PBE run on W2MoSi6 in Immm, (001) surface, 19.4 Å film finished: work function = 4.92 eV